First-principles data

Task: estimate the r2SCAN+rVV10 result for Tl2Te3 (C2/c).
Answer: E(VB) − E(VB−1) 0.01 eV

Q: What does r²SCAN give for ZnSiAsP (I2₁2₁2₁, No. 24)?
A: The E(VB) − E(VB−1) is 0.03 eV.

Task: estimate the r²SCAN result for IrRbCs₂O₆ (Fm3̄m, No. 225).
Answer: E(VB) − E(VB−1) 0.00 eV

Task: estimate the r²SCAN result for BiNb₃P₆O₂₄ (R3, No. 146).
Answer: E(VB) − E(VB−1) 0.65 eV

Q: What does r²SCAN give for SrBeAsF (P4/nmm)?
A: The E(VB) − E(VB−1) is 0.00 eV.

Q: What does r²SCAN give for NaBrO₄·H₂O (C2/c, No. 15)?
A: The E(VB) − E(VB−1) is 0.00 eV.

Task: estimate the r²SCAN result for CsLuSe₂O₈ (P3̄, No. 147).
Answer: E(VB) − E(VB−1) 0.00 eV

Task: estimate the r2SCAN+rVV10 result for MgBa₂As₂ (Cmc2₁, No. 36).
Answer: E(VB) − E(VB−1) 0.12 eV